* HfZnF6 (R-3): r²SCAN density 5.13 g/cm³, energy above competing phases 10 meV/atom, cohesive energy 5.15 eV/atom
* AgSr2 (I4/mmm): r²SCAN+rVV10 density 4.25 g/cm³, cohesive energy 2.49 eV/atom
* BaTeO3 (R3c): optB86b-vdW density 6.02 g/cm³, energy above competing phases 22 meV/atom
* TaWSe (P4/nmm): r²SCAN density 12.98 g/cm³, energy above competing phases 200 meV/atom, cohesive energy 6.48 eV/atom, states at Fermi level 0.52 per eV per atom